formula & case & functional & remark & result \\
\hline
surface reaction CHCHCHCHCHO(ads) + O(ads) → CHCCHCHCHO(ads) + OH(ads) on Mo(110) & - & harmonic transition-state theory on RPBE//rev-vdW-DF2 & - & log10 of the forward rate constant in s⁻¹ (200 °C, per site at unit coverages) -3.3; log10 of the forward rate constant in s⁻¹ (300 °C, per site at unit coverages) -0.3; log10 of the forward rate constant in s⁻¹ (400 °C, per site at unit coverages) 1.8; log10 of the backward rate constant in s⁻¹ (300 °C, per site at unit coverages) 2.9 \\
RuI$_3$* → RuI$_2$* + I* on Ru(0001) & - & harmonic transition-state theory on RPBE//rev-vdW-DF2 & - & log10 of the forward rate constant in s⁻¹ (200 °C) 11.4; log10 of the forward rate constant in s⁻¹ (300 °C) 11.5; log10 of the forward rate constant in s⁻¹ (400 °C) 11.6; log10 of the backward rate constant in s⁻¹ (300 °C, per site at unit coverages) 8.6 \\
dissociation of adsorbed CH$_2$C(C)CH$_2$ to adsorbed CH$_2$CC and CH$_2$ on N-terminated ε-TaN(10-11) & - & harmonic transition-state theory on optB88-vdW//rev-vdW-DF2 & the same calculation in rev-vdW-DF2 missed its lab check on barriers & log10 of the forward rate constant in s⁻¹ (200 °C) -0.8; log10 of the forward rate constant in s⁻¹ (300 °C) 1.7; log10 of the forward rate constant in s⁻¹ (400 °C) 3.5; log10 of the backward rate constant in s⁻¹ (300 °C, per site at unit coverages) -6.7 \\
dissociation of adsorbed Mo(NH$_2$)F$_6$ into adsorbed Mo(NH$_2$)F$_5$ and F on Mo/N-terminated β-Mo$_2$N(001) & - & harmonic transition-state theory on rev-vdW-DF2 & this method missed its lab check on barriers; the program warned about an electronic state & log10 of the forward rate constant in s⁻¹ (200 °C) 12.2; log10 of the forward rate constant in s⁻¹ (300 °C) 12.4; log10 of the forward rate constant in s⁻¹ (400 °C) 12.6; log10 of the backward rate constant in s⁻¹ (300 °C, per site at unit coverages) 3.0 \\
CH$_3$CCH* → CH$_3$C* + CH* on Al-terminated Al$_3$Ti(110) & - & harmonic transition-state theory on r2SCAN+rVV10//rev-vdW-DF2 & the same calculation in rev-vdW-DF2 missed its lab check on barriers & log10 of the forward rate constant in s⁻¹ (200 °C) 2.6; log10 of the forward rate constant in s⁻¹ (300 °C) 4.4; log10 of the forward rate constant in s⁻¹ (400 °C) 5.7; log10 of the backward rate constant in s⁻¹ (300 °C, per site at unit coverages) 6.9; log10 of the reaction probability per collision from the gas (300 °C) 0.0 \\
reaction Ir(MeCp)* + O* → Ir* + cyclo[C(CH3)(O)CHCHCHCH]* on Ir(111) & - & harmonic transition-state theory on optB88-vdW//rev-vdW-DF2 & the same calculation in rev-vdW-DF2 missed its lab check on barriers; the saddle is only one stage's, and another may be higher; a much lower path may exist; DFT didn't follow the whole path & log10 of the forward rate constant in s⁻¹ (200 °C, per site at unit coverages) -8.7; log10 of the forward rate constant in s⁻¹ (300 °C, per site at unit coverages) -5.2; log10 of the forward rate constant in s⁻¹ (400 °C, per site at unit coverages) -2.7; log10 of the backward rate constant in s⁻¹ (300 °C, per site at unit coverages) 6.8 \\
N$_2$H$_4$* → 2 NH$_2$* on Hf/N-terminated HfN(100) & - & harmonic transition-state theory on optB88-vdW//rev-vdW-DF2 & the same calculation in rev-vdW-DF2 missed its lab check on barriers; the program warned about an electronic state & log10 of the forward rate constant in s⁻¹ (200 °C) 12.1; log10 of the forward rate constant in s⁻¹ (300 °C) 12.4; log10 of the forward rate constant in s⁻¹ (400 °C) 12.6; log10 of the backward rate constant in s⁻¹ (300 °C, per site at unit coverages) -13.9; log10 of the reaction probability per collision from the gas (300 °C) 0.0 \\
Br atom transfer from adsorbed SiBrI$_3$ to the Si-terminated C54-TiSi$_2$(111) surface, leaving SiI$_3$* & - & harmonic transition-state theory on optB88-vdW//rev-vdW-DF2 & the same calculation in rev-vdW-DF2 missed its lab check on barriers; only an estimate, as no saddle converged & log10 of the forward rate constant in s⁻¹ (200 °C) 10.2; log10 of the forward rate constant in s⁻¹ (300 °C) 10.6; log10 of the forward rate constant in s⁻¹ (400 °C) 10.9; log10 of the backward rate constant in s⁻¹ (300 °C, per site at unit coverages) 1.0; log10 of the reaction probability per collision from the gas (300 °C) -0.2 \\
the reaction Si(CH3)(CHCH2)* → SiCH3* + CH2CH* on Cu(111) & - & harmonic transition-state theory on rev-vdW-DF2 & this method missed its lab check on barriers; the saddle has no imaginary mode on a rigid slab & log10 of the forward rate constant in s⁻¹ (200 °C) 6.0; log10 of the forward rate constant in s⁻¹ (300 °C) 7.1; log10 of the forward rate constant in s⁻¹ (400 °C) 7.9; log10 of the backward rate constant in s⁻¹ (300 °C, per site at unit coverages) 12.1 \\
Co(CH$_2$CHCH$_2$)(CO)$_3$* → Co(CH$_2$CHCH$_2$)(CO)$_2$* + CO* on Si-terminated CoSi$_2$(111) & - & harmonic transition-state theory on r2SCAN+rVV10//rev-vdW-DF2 & the same calculation in rev-vdW-DF2 missed its lab check on barriers; an adsorbed state has a lower form, perhaps behind a barrier & log10 of the forward rate constant in s⁻¹ (200 °C) 10.2; log10 of the forward rate constant in s⁻¹ (300 °C) 10.4; log10 of the forward rate constant in s⁻¹ (400 °C) 10.4 \\
*RhF$_2$ → *RhF + *F on the Al/Rh-terminated RhAl(110) facet & - & harmonic transition-state theory on optB88-vdW//rev-vdW-DF2 & the same calculation in rev-vdW-DF2 missed its lab check on barriers; further bonds break past the saddle & log10 of the forward rate constant in s⁻¹ (200 °C) 9.4; log10 of the forward rate constant in s⁻¹ (300 °C) 10.1; log10 of the forward rate constant in s⁻¹ (400 °C) 10.6; log10 of the backward rate constant in s⁻¹ (300 °C, per site at unit coverages) 10.0 \\
reaction Ir(Me-amd)(CO)2* → Ir(CH3NC(CH3)NCH2)(CO)2* + H* on Al/Ir-terminated IrAl(110) & Me-amd: N,N'-dimethylacetamidinate & harmonic transition-state theory on RPBE//rev-vdW-DF2 & - & log10 of the forward rate constant in s⁻¹ (200 °C) 9.7; log10 of the forward rate constant in s⁻¹ (300 °C) 10.5; log10 of the forward rate constant in s⁻¹ (400 °C) 11.0; log10 of the backward rate constant in s⁻¹ (300 °C, per site at unit coverages) 7.1; log10 of the reaction probability per collision from the gas (300 °C) -3.0 \\
the reaction CO2* → CO* + O* on Si-terminated tetragonal WSi2(112) & - & harmonic transition-state theory on optB88-vdW//rev-vdW-DF2 & the same calculation in rev-vdW-DF2 missed its lab check on barriers & log10 of the forward rate constant in s⁻¹ (200 °C) 7.8; log10 of the forward rate constant in s⁻¹ (300 °C) 8.9; log10 of the forward rate constant in s⁻¹ (400 °C) 9.7; log10 of the reaction probability per collision from the gas (300 °C) -0.1 \\
SiCl* → Cl* + Si* on the Si-terminated (111) surface of NiSi$_2$ & - & harmonic transition-state theory on RPBE//rev-vdW-DF2 & the barrier may be too low, as DFT didn't follow the whole path & log10 of the forward rate constant in s⁻¹ (200 °C) 8.1; log10 of the forward rate constant in s⁻¹ (300 °C) 8.9; log10 of the forward rate constant in s⁻¹ (400 °C) 9.4; log10 of the backward rate constant in s⁻¹ (300 °C, per site at unit coverages) 4.3 \\
CH$_3$C(C)CH$_3$* → CH$_3$C(C)CH$_2$* + H* on Ni(111) & - & harmonic transition-state theory on rev-vdW-DF2 & this method missed its lab check on barriers & log10 of the forward rate constant in s⁻¹ (200 °C) 5.5; log10 of the forward rate constant in s⁻¹ (300 °C) 6.7; log10 of the forward rate constant in s⁻¹ (400 °C) 7.6; log10 of the backward rate constant in s⁻¹ (300 °C, per site at unit coverages) 7.2 \\
NH$_3$* → NH$_2$* + H* on Rh(111) precovered with 4.0 Cl/nm² & lateral cell area: 1.01 nm² & harmonic transition-state theory on optB88-vdW//rev-vdW-DF2 & the same calculation in rev-vdW-DF2 missed its lab check on clean surfaces' barriers & log10 of the forward rate constant in s⁻¹ (200 °C) -2.0; log10 of the forward rate constant in s⁻¹ (300 °C) 0.5; log10 of the forward rate constant in s⁻¹ (400 °C) 2.4; log10 of the backward rate constant in s⁻¹ (300 °C, per site at unit coverages) 4.6; log10 of the reaction probability per collision from the gas (300 °C, if the layer doesn't block it) -6.0 \\
the reaction SiI2CH2CHCH2* → SiICH2CHCH2* + I* on Ni-terminated δ-Ni2Si(100) (axes b < a < c) & - & harmonic transition-state theory on optB88-vdW//rev-vdW-DF2 & the same calculation in rev-vdW-DF2 missed its lab check on barriers & log10 of the forward rate constant in s⁻¹ (200 °C) 12.1; log10 of the forward rate constant in s⁻¹ (300 °C) 12.1; log10 of the forward rate constant in s⁻¹ (400 °C) 12.2; log10 of the backward rate constant in s⁻¹ (300 °C, per site at unit coverages) 9.6 \\
SiF$_3$CH$_3$* dissociation to SiF$_2$CH$_3$* + F* on Si-terminated PtSi(011) (cell axes ordered b < a < c) & - & harmonic transition-state theory on rev-vdW-DF2 & this method missed its lab check on barriers & log10 of the forward rate constant in s⁻¹ (200 °C) 1.6; log10 of the forward rate constant in s⁻¹ (300 °C) 3.4; log10 of the forward rate constant in s⁻¹ (400 °C) 4.7; log10 of the backward rate constant in s⁻¹ (300 °C, per site at unit coverages) -4.2; log10 of the reaction probability per collision from the gas (300 °C) -9.8 \\
*ScI$_2$ → *ScI + *I on the Al/Sc-terminated Al$_3$Sc(111) facet & - & harmonic transition-state theory on RPBE//rev-vdW-DF2 & - & log10 of the forward rate constant in s⁻¹ (200 °C) 3.6; log10 of the forward rate constant in s⁻¹ (300 °C) 5.2; log10 of the forward rate constant in s⁻¹ (400 °C) 6.2; log10 of the backward rate constant in s⁻¹ (300 °C, per site at unit coverages) 12.0 \\
the reaction cyclo[C(CH2CH3)(SiI3)CHCHCHCH]* → (EtCp)* + SiI3* on Ni/Si-terminated NiSi(111) & - & harmonic transition-state theory on r2SCAN+rVV10//rev-vdW-DF2 & the same calculation in rev-vdW-DF2 missed its lab check on barriers; the saddle is mainly another motion than the bond's breaking; further bonds break past the saddle & log10 of the forward rate constant in s⁻¹ (200 °C) 4.0; log10 of the forward rate constant in s⁻¹ (300 °C) 5.7; log10 of the forward rate constant in s⁻¹ (400 °C) 6.9; log10 of the backward rate constant in s⁻¹ (300 °C, per site at unit coverages) -11.3; log10 of the reaction probability per collision from the gas (300 °C) 0.0 \\
ZnBr_ads + H_ads → Zn_ads + HBr_ads on the (110) surface of tungsten & - & harmonic transition-state theory on rev-vdW-DF2 & this method missed its lab check on barriers; a lower path, on which other bonds change too, may exist; no saddle, and the path may rise further & log10 of the forward rate constant in s⁻¹ (200 °C, per site at unit coverages) -7.8; log10 of the forward rate constant in s⁻¹ (300 °C, per site at unit coverages) -3.9; log10 of the forward rate constant in s⁻¹ (400 °C, per site at unit coverages) -1.2; log10 of the backward rate constant in s⁻¹ (300 °C, per site at unit coverages) 12.5 \\
the reaction CoCl* + H* → Co* + HCl* on Co/Si-terminated CoSi(100) & - & harmonic transition-state theory on optB88-vdW//rev-vdW-DF2 & the same calculation in rev-vdW-DF2 missed its lab check on barriers; the saddle is mainly another motion than the bond's breaking & log10 of the forward rate constant in s⁻¹ (200 °C, per site at unit coverages) -4.9; log10 of the forward rate constant in s⁻¹ (300 °C, per site at unit coverages) -1.5; log10 of the forward rate constant in s⁻¹ (400 °C, per site at unit coverages) 0.9; log10 of the backward rate constant in s⁻¹ (300 °C, per site at unit coverages) 12.6 \\
the reaction CNH* → NH* + C* on Ru/Si-terminated CsCl-type RuSi(110) & - & harmonic transition-state theory on rev-vdW-DF2 & this method missed its lab check on barriers & log10 of the forward rate constant in s⁻¹ (200 °C) -8.8; log10 of the forward rate constant in s⁻¹ (300 °C) -5.4; log10 of the forward rate constant in s⁻¹ (400 °C) -3.0; log10 of the backward rate constant in s⁻¹ (300 °C, per site at unit coverages) -2.0 \\
reaction Al(N(CH3)2)(EtCp)* → Al(N(CH3)2)* + (EtCp)* on Al/Ni-terminated NiAl(110) & - & harmonic transition-state theory on optB88-vdW//rev-vdW-DF2 & the same calculation in rev-vdW-DF2 missed its lab check on barriers; no saddle, as the path falls straight to the products & log10 of the forward rate constant in s⁻¹ (200 °C) 0.3; log10 of the forward rate constant in s⁻¹ (300 °C) 2.6; log10 of the forward rate constant in s⁻¹ (400 °C) 4.2; log10 of the backward rate constant in s⁻¹ (300 °C, per site at unit coverages) 9.2 \\